DFT results

We ran DFT-PBE on trigonal Al3NPAs (P3m1) ((0001) in-plane biaxial strain of -1%) and found that its volume per atom is 18 Å3/atom.

When hexagonal NdFeNi4 (P-6m2) ([0001] axis strained uniaxially by -2.4%) is calculated with DFT-PBEsol, the net magnetization is 1.1 μ_B/atom. As measured, unstrained NdFeNi4 (P6/mmm) has a saturation moment per atom of 0.895 μB.

We ran DFT-r2SCAN on Rb3Co2O4 (Cmcm) and found that its net magnetization is 0.3 μ_B/atom.

We ran TPSS on orthorhombic TaTi3Si2Ge2 (Pmmm) (remark: doubtful: the average over energy may be far from the value at the Fermi level itself, and can even change the other way) and found that its density of states within about 0.2 eV of the Fermi energy is 0.605 states/eV per atom.

When cubic Fe4P (Pm-3m) is calculated with DFT (LDA) (remark: doubtful: it includes the strain energy of another functional's geometry), the E_form is 0.5 eV atom⁻¹.

We ran DFT-r2SCAN on rhombohedral Cu3TeS3Cl (R3m) and found that its calculated minimum vertical band gap is 1.116 eV.

We ran DFT-PBEsol on cubic Ba2PbSnO6 (Fm-3m) (remark: without LO-TO splitting) and found that its top zone-centre optical mode is 708 cm^-1.

When orthorhombic Mo3ReS8 (Imm2) ((010) in-plane biaxial strain of +1%) is calculated with PBE+D3(BJ), the volume per atom is 17 Å3/atom.

When tetragonal Ca2TiMnO6 (P4/mmm) is calculated with PET-OMat-S (machine-learned potential) (remark: not the ground state), the elastic stiffness coefficient c44 is 92.11 GPa.

When triclinic ordered Se1.5S5.5As (P-1) is calculated with HSE06@PBE, the calculated E_gap is 1.5 eV.

When TaNb3N4 (Imm2) (+2.4% biaxial strain in the (001) plane) is calculated with DFT-PBEsol, the volume per atom is 11 Å3/atom.

When cubic RbHgBr3 (Pm-3m) is calculated with DFT (LDA), the E_form is -1.3 eV atom⁻¹.